Simulation summary

Task: estimate the PW6B95-D3(BJ)//ωB97X-D3(BJ) result for SiH3Br + AlH3 → SiH4 + AlH2Br (gas-phase ligand exchange) (remark: not checked against measurements).
Answer: 298 K activation enthalpy for the singlet channel measured from the separated-reactant asymptote -9.1 kJ mol⁻¹

Task: estimate the CCSD(T)//ωB97X-D3(BJ) result for gas-phase abstraction from ReF6 by CH3 to form ReF5 and CH3F (remark: the same calculation in ωB97M-V missed its lab check on activation energies; a large T1 diagnostic; strong spin-orbit coupling is left out; its basis overbinds saddles with such heavy atoms, so the barrier is probably too low).
Answer: TS enthalpy relative to isolated reactants (triplet surface, T = 298 K) 32.8 kJ mol⁻¹

Q: What does PBE0-D3(BJ)//ωB97X-D3(BJ) give for the protolytic elimination of HF from Rh(OH)2F4 + H2O to form Rh(OH)3F3 in the gas phase (remark: the same calculation in ωB97M-V missed its lab check on activation energies)?
A: The activation enthalpy ΔH‡ at 298 K (quartet pathway, relative to isolated reactants) is 54.5 kJ mol⁻¹.

Task: estimate the PW6B95-D3(BJ)//ωB97X-D3(BJ) result for the gas-phase oxidative addition of N2H4 to IrCl3 to form Ir(NH2)2Cl3 (remark: the same calculation in ωB97M-V missed its lab check on activation energies; strong spin-orbit coupling is left out).
Answer: TS enthalpy relative to isolated reactants (triplet surface, T = 298 K) -38.6 kJ mol⁻¹

Task: estimate the PW6B95-D3(BJ)//ωB97X-D3(BJ) result for the protolytic elimination of HN(CH3)2 from SiH3N(CH3)2 + (CH3)3CNH2 to form SiH3NHC(CH3)3 in the gas phase (remark: the same calculation in ωB97M-V missed its lab check on activation energies).
Answer: 298 K activation enthalpy for the singlet channel measured from the separated-reactant asymptote 103.7 kJ mol⁻¹

Task: estimate the PBE0-D3(BJ)//ωB97X-D3(BJ) result for the gas-phase ligand exchange Ru(Et)Cp(CO)2 + TiCl4 = RuClCp(CO)2 + Ti(C2H5)Cl3 (remark: not checked against measurements).
Answer: 298 K activation enthalpy for the singlet channel measured from the separated-reactant asymptote 128.6 kJ mol⁻¹

Task: estimate the ωB97M-V//ωB97X-D3(BJ) result for the gas-phase ligand exchange MoHCp(CO)3 + SiH2Cl2 → MoCpCl(CO)3 + SiH3Cl (remark: not checked against measurements; part of the path wasn't followed, so the barrier may be higher).
Answer: 298 K activation enthalpy for the singlet channel measured from the separated-reactant asymptote 149.6 kJ mol⁻¹

Task: estimate the PW6B95-D3(BJ)//ωB97X-D3(BJ) result for the protolytic elimination of HCl from Ti(CH3O)3Cl + CH3OH to form Ti(CH3O)4 in the gas phase (remark: the same calculation in ωB97M-V missed its lab check on activation energies; the saddle lies below the separated products).
Answer: 298 K activation enthalpy for the singlet channel measured from the separated-reactant asymptote 11.9 kJ mol⁻¹

Q: What does PW6B95-D3(BJ)//ωB97X-D3(BJ) give for the gas-phase reaction MoCl5 + SiH3OH → Mo(OSiH3)Cl4 + HCl (second reactant: a molecular model of a lone silanol, in its smallest model; surface modeled: silica) (remark: not checked against measurements)?
A: The enthalpy of the doublet transition state relative to the separated reactants at 298 K is 6.9 kJ mol⁻¹.

Q: What does PW6B95-D3(BJ)//ωB97X-D3(BJ) give for the protolytic elimination of HF from SiF3I + HI to form SiF2I2 in the gas phase (remark: the same calculation in ωB97M-V missed its lab check on activation energies)?
A: The 298 K activation enthalpy for the singlet channel measured from the separated-reactant asymptote is 169.0 kJ mol⁻¹.

Q: What does PBE0-D3(BJ)//ωB97X-D3(BJ) give for ZrHF3 + SiH4 → ZrH2F2 + SiH3F (gas-phase ligand exchange) (remark: not checked against measurements; the saddle lies below the separated products)?
A: The 298 K activation enthalpy for the singlet channel measured from the separated-reactant asymptote is 90.6 kJ mol⁻¹.

Q: What does ωB97M-V//ωB97X-D3(BJ) give for SiH2F2 + BH3 → SiH3F + BH2F (gas-phase ligand exchange) (remark: not checked against measurements)?
A: The 298 K activation enthalpy for the singlet channel measured from the separated-reactant asymptote is 45.0 kJ mol⁻¹.

Task: estimate the ωB97M-V//ωB97X-D3(BJ) (ωB97X-V for some structures) result for the gas-phase ligand exchange MoCp(CO)2(NO) + Al(CH3)3 → Mo(CH3)(CO)2(NO) + Al(CH3)2Cp (remark: not checked against measurements; the saddle lies below the separated products).
Answer: 298 K activation enthalpy for the singlet channel measured from the separated-reactant asymptote 189.7 kJ mol⁻¹

Q: What does PW6B95-D3(BJ)//ωB97X-D3(BJ) give for the gas-phase silylation Co(acac)2 + SiH2Cl2 → Co(SiHCl2)(acac) + Hacac (Hacac: acetylacetone (enol), acac: acetylacetonate) (remark: not checked against measurements; the saddle lies below the separated products)?
A: The activation enthalpy ΔH‡ at 298 K (quartet pathway, relative to isolated reactants) is 140.8 kJ mol⁻¹.

Q: What does r2SCAN-D4//ωB97X-D3(BJ) give for the protolytic elimination of HF from W(NH2)2F4 + NH3 to form W(NH2)3F3 in the gas phase (remark: the same calculation in ωB97M-V missed its lab check on activation energies)?
A: The 298 K activation enthalpy for the singlet channel measured from the separated-reactant asymptote is 66.3 kJ mol⁻¹.

Q: What does PW6B95-D3(BJ)//ωB97X-D3(BJ) give for GeH4 + SiH2I2 → GeH3I + SiH3I (gas-phase ligand exchange) (remark: not checked against measurements)?
A: The 298 K activation enthalpy for the singlet channel measured from the separated-reactant asymptote is 163.2 kJ mol⁻¹.

Q: What does r2SCAN-D4//ωB97X-D3(BJ) give for the gas-phase protolysis SiH(N(CH3)2)3 + N2H4 → Si(N(CH3)2)3(NHNH2) + H2 (remark: the same calculation in ωB97M-V missed its lab check on activation energies)?
A: The 298 K activation enthalpy for the singlet channel measured from the separated-reactant asymptote is 127.6 kJ mol⁻¹.

Task: estimate the PW6B95-D3(BJ)//ωB97X-D3(BJ) result for the gas-phase protolysis Al(CH3)3 + PH3 → Al(CH3)2(PH2) + CH4 (remark: the same calculation in ωB97M-V missed its lab check on activation energies).
Answer: 298 K activation enthalpy for the singlet channel measured from the separated-reactant asymptote 77.2 kJ mol⁻¹

Task: estimate the PBE0-D3(BJ)//ωB97X-D3(BJ) result for the gas-phase protolysis MoO2(acac)2 + (CH3)3CNH2 → MoO2((CH3)3CNH)(acac) + Hacac (Hacac: acetylacetone (enol), acac: acetylacetonate) (remark: the same calculation in ωB97M-V missed its lab check on activation energies; the saddle lies below the separated products).
Answer: 298 K activation enthalpy for the singlet channel measured from the separated-reactant asymptote 8.3 kJ mol⁻¹

Q: What does RPBE//PBE0-D3(BJ) give for the gas-phase reaction Zn(C2H5)2 → ZnH(C2H5) + C2H4 (remark: the same calculation in ωB97M-V missed its lab check on main-group barriers)?
A: The enthalpy of activation at 298 K for a single step is 180.0 kJ mol⁻¹.

Q: What does PBE0-D3(BJ)//ωB97X-D3(BJ) give for the protonolysis reaction SnCl4 + (CH3)2NNH2 → Sn(CH3N(CH3)NH)Cl3 + HCl in the gas phase (remark: the same calculation in ωB97M-V missed its lab check on activation energies; the saddle lies below the separated products)?
A: The 298 K activation enthalpy for the singlet channel measured from the separated-reactant asymptote is 39.2 kJ mol⁻¹.

Task: estimate the ωB97M-V//ωB97X-D3(BJ) result for the gas-phase protolysis TaH3Cp2 + HCOOH → TaH2(HCOO)Cp2 + H2 (remark: this method missed its lab check on activation energies).
Answer: 298 K activation enthalpy for the singlet channel measured from the separated-reactant asymptote 92.5 kJ mol⁻¹

Q: What does ωB97M-V//ωB97X-D3(BJ) give for the gas-phase abstraction Al(CH3CH(CH3)O)(CH3)2 + H → Al(CH3C(CH3)O)(CH3)2 + H2 (remark: this method missed its lab check on activation energies)?
A: The enthalpy of the doublet transition state relative to the separated reactants at 298 K is 17.9 kJ mol⁻¹.

Task: estimate the r2SCAN-D4//ωB97X-D3(BJ) result for the protolytic elimination of HCl from Nb(NH2)2Cl3 + NH3 to form Nb(NH2)3Cl2 in the gas phase (remark: the same calculation in ωB97M-V missed its lab check on activation energies; the saddle lies below the separated products).
Answer: 298 K activation enthalpy for the singlet channel measured from the separated-reactant asymptote 20.2 kJ mol⁻¹

Q: What does ωB97M-V//ωB97X-D3(BJ) give for the gas-phase methyl/chloride exchange between (CH3C5H4)Pt(CH3)3 and TiCl4, forming (CH3C5H4)Pt(CH3)2Cl and Ti(CH3)Cl3 (remark: not checked against measurements)?
A: The 298 K activation enthalpy for the singlet channel measured from the separated-reactant asymptote is 152.4 kJ mol⁻¹.

Q: What does PW6B95-D3(BJ)//ωB97X-D3(BJ) give for BBr(CH3)2 + Al(CH3)3 → B(CH3)3 + Al(CH3)2Br (gas-phase ligand exchange) (remark: not checked against measurements)?
A: The 298 K activation enthalpy for the singlet channel measured from the separated-reactant asymptote is -25.8 kJ mol⁻¹.

Task: estimate the PBE0-D3(BJ)//ωB97X-D3(BJ) result for the gas-phase insertion WH2Cp2 + GeH2 → WH(GeH3)Cp2 (remark: the same calculation in ωB97M-V missed its lab check on activation energies).
Answer: 298 K activation enthalpy for the singlet channel measured from the separated-reactant asymptote -57.3 kJ mol⁻¹

Q: What does PW6B95-D3(BJ)//ωB97X-D3(BJ) give for the gas-phase protolysis Co(Me-amd)2 + N2H4 → Co(Me-amd)(NH2NH) + HMe-amd (HMe-amd: N,N'-dimethylacetamidine, Me-amd: N,N'-dimethylacetamidinate) (remark: the same calculation in ωB97M-V missed its lab check on activation energies; the saddle lies below the separated products)?
A: The activation enthalpy ΔH‡ at 298 K (quartet pathway, relative to isolated reactants) is -21.0 kJ mol⁻¹.

Q: What does CCSD(T)//ωB97X-D3(BJ) give for the gas-phase ligand exchange BH2Br + SiH4 → BH3 + SiH3Br (remark: not checked against measurements; its basis overbinds saddles with such heavy atoms, so the barrier is probably too low)?
A: The 298 K activation enthalpy for the singlet channel measured from the separated-reactant asymptote is 56.5 kJ mol⁻¹.

Q: What does ωB97M-V//ωB97X-D3(BJ) give for the protolytic elimination of HCl from WCl4F + HF to form WCl3F2 in the gas phase (remark: this method missed its lab check on activation energies; strong spin-orbit coupling is left out)?
A: The enthalpy of the doublet transition state relative to the separated reactants at 298 K is -4.6 kJ mol⁻¹.

Q: What does PBE0-D3(BJ)//ωB97X-D3(BJ) give for the gas-phase ligand exchange Al(CH3)2Cl + SiH2I2 → Al(CH3)2I + SiH2ClI (remark: not checked against measurements)?
A: The 298 K activation enthalpy for the singlet channel measured from the separated-reactant asymptote is 30.4 kJ mol⁻¹.

Task: estimate the PW6B95-D3(BJ)//ωB97X-D3(BJ) result for the gas-phase protolysis Al(CH3)2Cl + CH3C(O)OH → Al(CH3C(O)O)(CH3)Cl + CH4 (remark: the same calculation in ωB97M-V missed its lab check on activation energies).
Answer: 298 K activation enthalpy for the singlet channel measured from the separated-reactant asymptote -82.3 kJ mol⁻¹